DFT results

Formula	Symmetry	Case	Functional	Surface energy [J/m²]
Ni3Sn-type Mn3Sn(0001) slab	-	-	r2SCAN	1.0
CoNi2Al3Si4(112) slab	I4/mmm, tetragonal	NM calculation	r2SCAN	1.5